First-principles data

[rev-vdW-DF2] reaction RhO(EtCp)* → Rh(EtCp)* + O* on Rh(211) (remark: this method puts whole depositions too far uphill; a bond is so stretched that an adsorbate may be little more than its pieces): reaction energy (each species adsorbed separately) = -0.01 eV
[r²SCAN+rVV10] Hf₀.₅Zr₀.₅O₂:Gd (Pca2₁, 12.5% cation-site substitution, 3.12% of O sites vacant for charge balance), stress-free, one quasi-random Hf14Zr14Gd4O62 cell: density = 8.139 g/cm³, effective polar phonon frequency = 286 cm-1
[PBE0-D3(BJ)//ωB97X-D3(BJ)] the gas-phase dissociative electron attachment e⁻ + SnCl2(OiPr) → SnCl(OiPr)⁻ + Cl (remark: not checked against measurements): thermochemical threshold energy at 0 K = 0.76 eV
[PBE0-D3(BJ)//ωB97X-D3(BJ)] gaseous WHF2⁺, triplet, cation of: difluorohydridotungsten (remark: the singlet is spin-contaminated, so the true gap is probably about twice this): electronic energy of the singlet relative to the triplet = 0.39 eV
[PW6B95-D3(BJ)//ωB97X-D3(BJ)] oxidative addition reaction CuI + HCl → CuHClI in the gas phase (remark: the same calculation in ωB97M-V missed its lab check on transition metals' reaction enthalpies; a species has a lower, rearranged form; the path may end in a higher isomer of the product; a species is a high-lying triplet, not what would really form): reaction enthalpy at 298 K = 142.5 kJ/mol
[r²SCAN+rVV10//rev-vdW-DF2] SiHCH₃(a) → SiCH₃(a) + H(a) on the Si-terminated (111) face of CoSi₂ (remark: the same calculation in rev-vdW-DF2 missed its lab check; the barrier may be too low, as DFT didn't follow the whole path): activation barrier from the adsorbed reactant = 0.82 eV
[r²SCAN] diamond-cubic germanium, boron on a lattice site neighboring nitrogen on a lattice site, at the measured lattice, charge 0 (remark: such values missed their lab check; one k-point can split like atoms by about 0.3 eV): initial-state Ge 2p binding-energy shift from the perfect crystal (mean over 3 atoms 2.9 Å from the defect's centre, the lower in value of 2 sorts there) = -0.12 eV, initial-state Ge 2p binding-energy shift from the perfect crystal (mean over 3 atoms 2.9 Å from the defect's centre, the higher in value of 2 sorts there) = 0.49 eV, initial-state Ge 2p binding-energy shift from the perfect crystal (mean over 2 atoms 4.0 Å from the defect's centre) = 0.10 eV, initial-state Ge 2p binding-energy shift from the perfect crystal (mean over 3 atoms 5.0 Å from the defect's centre) = -0.01 eV, initial-state Ge 2p binding-energy shift from the perfect crystal (mean over 3 atoms 5.1 Å from the defect's centre) = -0.10 eV
[r²SCAN] amorphous oxide with a metal composition of In:Ga:Zn = 2:1:2, In atom (bonded to 5 O; 3.74 Å from the defect) at an O vacancy (charge +2; the missing O was bonded to 1 In, 1 Ga and 1 Zn; nearest metals Zn at 2.3 Å, Ga at 2.7 Å, In at 3.0 Å, In at 3.1 Å and Ga at 3.4 Å) (remark: not checked against measurements; a learned potential made the glass; without the cell's charged background, about 0.2 eV higher per unit of positive charge; with the core hole its sign may differ): initial-state In 1s binding-energy shift (relative to its element's mean in the defect-free film) = -0.58 eV, initial-state In 1s binding-energy shift (relative to the same atom without the defect) = -0.05 eV
[rev-vdW-DF2] clean C54-TiSi₂(001) with adsorbed WCl₆, coverage 0.64 per nm², reacted: split into WCl3 (on Si and Ti) and 3 × Cl (on Ti), 3 W-Cl bonds opened (remark: not checked against measurements; the thin slab distorts; the surface is metastable, as it has a lower form; other products may be lower): reactive adsorption energy from the gas (negative if exothermic) = -8.45 eV
[B2GP-PLYP-D3(BJ)//ωB97X-D3(BJ)] the gas-phase ion-pair formation e⁻ + MoCp(OMe)2 → MoCp(OMe)⁺ + OCH3⁻ + e⁻ (remark: not checked against measurements): thermochemical threshold energy at 0 K = 7.67 eV
[LAK on r²SCAN geometries] SnO2 (P42/mnm) with H on 1.04% of the O sites (5.7×10²⁰ cm⁻³), periodic array of neutral dopants, at the undoped r2SCAN lattice, no spin-orbit coupling (remark: not checked against measurements): number of free electrons per dopant = 1
[PBE0-D3(BJ)/SMD//B3LYP-D4] the aqueous cleavage of the Si-N bond of SiF3-NHSiH3 (a cluster model of silicon nitride) by NH2OH (by its O), 3 further explicit waters, etchant at 1 mol/L, an alternative to the lowest path found, associative path (remark: this method missed its lab check; rough, as a constrained structure stands in for a saddle; ωB97M-V's Si-N barriers are far below those from measured etch rates): Gibbs energy barrier at 25 °C (largest rise from the reactants or any minimum reached first) = 39.0 kJ/mol
[a collision-limit estimate on ωB97M-V//PBE0-D3(BJ) with Lindemann falloff] gas-phase reaction Al(N(CH3)2)2(EtCp) → Al(N(CH3)2)2 + EtCp (remark: not checked against measurements): log10 of an upper bound on the rate constant in s⁻¹ (300 °C, in 100 Pa of N2) = -9.3
[ωB97M-V//ωB97X-D3(BJ)] e + AsClBr → Cl + AsBr+ + 2e (dissociative ionization, gas phase) (remark: not checked against measurements): thermochemical threshold energy at 0 K = 11.84 eV
[r²SCAN] amorphous In-Zn oxide (In:Zn = 1:3), O atom (bonded to 1 In and 3 Zn; to 1 In and 4 Zn without the defect; 2.48 Å from the defect) at an O vacancy holding one H (charge +1; as H on metal; the missing O was bonded to 2 In and 2 Zn; nearest metals Zn at 1.8 Å, In at 2.2 Å, In at 2.4 Å, Zn at 2.6 Å and Zn at 3.0 Å) (remark: such values missed their lab check; a learned potential made the glass; the sign means little, as η is near 1): quadrupole coupling C_Q of ¹⁷O = -1.17 MHz, field-gradient asymmetry η = 0.90
[ωB97M-V//ωB97X-D3(BJ)] gaseous TiCpMe, name: (cyclopentadienyl)(methyl)titanium: change in the cation's energy on relaxing from the neutral's geometry = -0.13 eV
[r²SCAN molecular dynamics] fluorinated α-Al2O3(0001), with 15.3 bridging F per nm², recoil ejection of AlF from the surface, kick along the outward normal to the group AlF as a whole with ligands that it shared with its neighbours, which has 3 Al-O, 2 Al-F and 1 F-Al bonds to the surface and whose Al lies 0.84 Å below the highest atom, 1.37 nm² cell at 0 K, one trajectory after a recoil of 7.416 eV (remark: may be off, as the trajectory didn't conserve energy well): rise of the AlF (at 9.66 fs) = 0.510 Å, rise of the AlF (at 23.48 fs) = 1.07 Å, rise of the AlF (at 39.44 fs) = 1.56 Å, rise of the AlF (at 59.3 fs) = 2.07 Å, rise of the AlF (at 77.01 fs) = 2.52 Å, rise of the AlF (at 106.74 fs) = 3.01 Å
[rev-vdW-DF2] cyclo[C(CH₂CH₃)(SiI₃)CHCHCHCH](ads) → cyclo[C(CH₂CH₃)(SiI₂)CHCHCHCH](ads) + I(ads) over Si-terminated NiSi₂ (111) (remark: this method missed its lab check; the barrier may be too low, as DFT didn't follow the whole path): activation barrier from the adsorbed reactant = 0.78 eV, energy of the transition state relative to the gas-phase reactant = -0.31 eV
[r²SCAN] In₂O₃ with an amorphous structure, In atom (with a share of the trapped electrons; neighbours O at 2.12, 2.16, 2.21, 2.35 and 2.63 Å; nearest metal In at 3.11 Å; 2.0 Å from the defect) at an O vacancy (charge 0; the missing O was bonded to 4 In; nearest metals In at 2.0 Å, In at 2.0 Å, In at 2.4 Å, In at 2.7 Å and In at 4.0 Å) (remark: a learned potential made the glass; it may ionize in a larger cell): gain of s electrons in the atom's sphere (relative to the same atom without the defect) = 0.08
[DD-PBE0] interstitial O₂ molecule in a-InGaZnO of composition In:Ga:Zn = 1:1:2, at a site beside a void where it rests at charge 0 as a triplet O2 molecule, with O bonded to no metal, and O bonded to no metal (remark: a learned potential made the glass; not checked against measurements, and a related check on crystals missed; one site in one model; includes a lasting rearrangement of the glass): transition level below conduction band (0/-2) = 1.27 eV, transition level below conduction band (-1/-2) = 1.49 eV
[r²SCAN] amorphous InGaZnO4 (cooled at 270 K/ps), O atom (bonded to 2 In and 2 Zn; 3.45 Å from the defect) at an O vacancy (charge 0; the missing O was bonded to 1 In, 1 Ga and 2 Zn; nearest metals Zn at 1.8 Å, Ga at 1.9 Å, In at 2.0 Å, Zn at 2.5 Å and Zn at 3.7 Å) (remark: such values missed their lab check; a learned potential made the glass; the sign means little, as η is near 1): quadrupole coupling C_Q of ¹⁷O = 3.32 MHz, field-gradient asymmetry η = 0.99
[r²SCAN] ruthenium (Ru) (P6₃/mmc, No. 194), decohesion between adjacent (101̄0) planes, cut between atomic planes 1.56 Å apart (remark: r2SCAN probably overstates the clean faces' magnetism): traction (at a rigid opening of 0.15 Å) = 24.3 GPa, traction (at a rigid opening of 0.3 Å) = 37.4 GPa, traction (at a rigid opening of 0.45 Å) = 43.2 GPa, traction (at a rigid opening of 0.56 Å) = 44.2 GPa, traction (at a rigid opening of 0.6 Å) = 44.1 GPa, traction (at a rigid opening of 0.8 Å) = 41.0 GPa
[r²SCAN+rVV10] hydroxylated wurtzite ZnO(0001) surface with 5.6 OH per nm² in bridge sites, surface Zn atom (bonded to 4 O; 1.4 Å below the surface's top heavy atom; one of 6 alike) (remark: the slab has an unscreened polarization field): shortest bond length Zn-O = 1.94 Å, longest bond length Zn-O = 2.09 Å
[transition-state theory on PBEsol with r²SCAN+rVV10's prefactor] isolated Mo adatom on Ta(110) with 25% Zr in the top layer (remark: not checked against measurements; the added element's arrangement is assumed): rate per path of hopping in the easiest direction (25 °C) = 2.2e-11 s⁻¹, rate per path of hopping in the easiest direction (100 °C) = 1.1e-06 s⁻¹, rate per path of hopping in the easiest direction (250 °C) = 0.25 s⁻¹, rate per path of hopping in the easiest direction (400 °C) = 230 s⁻¹
[a collision-limit estimate on CCSD(T)//PBE0-D3(BJ)] gas-phase reaction Ti(MeCp)I3 → Ti(MeCp)I2 + I (remark: not checked against measurements): log10 of an upper bound on the high-pressure rate constant in s⁻¹ (200 °C) = -8.0, log10 of an upper bound on the high-pressure rate constant in s⁻¹ (300 °C) = -3.5, log10 of an upper bound on the high-pressure rate constant in s⁻¹ (400 °C) = -0.4
[r²SCAN+rVV10] P21/c-phase Hf₀.₂₅Zr₀.₇₅O₂ with an uncompensated oxygen-vacancy concentration of 4.69% of oxygen sites, stress-free, one quasi-random Zr24Hf8O61 cell (remark: not checked against measurements): mean static permittivity (at fixed strain) = 19.5, mean optical permittivity = 5.62, lowest principal static permittivity (at fixed strain) = 15.6, middle principal static permittivity (at fixed strain) = 20.6, highest principal static permittivity (at fixed strain) = 22.3
[PBE0-D3(BJ)] gaseous In(vinyl)Cl2: In-C distance (centre to ligand) = 2.108 Å, In-Cl distance (centre to ligand) = 2.317 Å, intrinsic atomic orbital charge on the central In = 0.99 e, Bader charge on the central In = 1.48 e
[HSE] N on O's site in amorphous In-Zn oxide (In:Zn = 5:1), at an O site originally bonded to In at 2.04 Å, In at 2.11 Å, In at 2.15 Å (remark: a learned potential made the glass; not checked against measurements, and a related check on crystals missed; a single hole may be bound too weakly; one site in one model): effective correlation energy U = 0.68 eV
[HSE06 ΔSCF on r²SCAN geometries] amorphous In-Ga-Zn oxide (In:Ga:Zn = 4:2:3), O atom (of a hydroxyl; neighbours Ga at 1.90 Å (which has 5 O), Zn at 1.96 Å (4 O); H at 0.981 Å; 0.98 Å from the defect) at interstitial H (charge -1; as a hydroxyl; nearest metals Zn at 2.4 Å, Ga at 2.5 Å, Zn at 3.0 Å, In at 3.2 Å and Ga at 3.3 Å) (remark: a learned potential made the glass; it may ionize in a larger cell; metals trap two of the electrons, and in HSE06 such forms are almost never as stable as charge +1; includes a lasting rearrangement of the glass; without the cell's charged background, about 0.2 eV higher per unit of positive charge): core-level O 1s binding-energy shift (relative to its element's mean in the defect-free film) = 1.47 eV
[LDA] wurtzite AlN doped with 8.33% Y on the cation sites, (0001) film at -1% biaxial strain, one quasi-random Al44Y4N48 cell, single domain (remark: not checked against measurements): elastic constant C11 = 362 GPa, elastic constant C12 = 157 GPa, elastic constant C13 = 125 GPa, elastic constant C33 = 339 GPa, elastic constant C44 = 98 GPa
[optB88-vdW//rev-vdW-DF2] surface reaction cyclo[C(CH₂CH₃)(SiCl₃)CHCHCHCH](ads) → cyclo[C(CH₂CH₃)(SiCl₂)CHCHCHCH](ads) + Cl(ads) on IrSi(011) (Si termination, b < a < c setting) (remark: not checked against measurements): reaction energy (each species adsorbed separately) = -1.61 eV
[r²SCAN+rVV10] bare monoclinic HfO2(001), etch step *HfBr2 + HBr(g) → *HfBr2-Br + H (on 1 O) (HBr splitting its H-Br bond; once the site has reacted with 2 HBr), 1.06 nm² cell (remark: not checked against measurements; other bonds change too; the product isn't quite the equation's; the surface is metastable, as it has a lower form): reverse barrier = 1.11 eV